| compound | system | method | remark | mean Born effective charge of Si along a [e] | mean Born effective charge of Si along b [e] | mean Born effective charge of Si along c [e] | mean Born effective charge of Ti along a [e] | mean Born effective charge of Ti along b [e] | mean Born effective charge of Ti along c [e] |
|---|---|---|---|---|---|---|---|---|---|
| anatase TiO2 with 4 Si for Ti in 8 formula units | one quasi-random cell, stress-free, space group P2221, the ideal anatase cell's axes a ≤ b | PBEsol on r2SCAN+rVV10 geometries | not checked against measurements | 4.38 | 4.38 | 4.32 | 5.58 | 5.58 | 4.85 |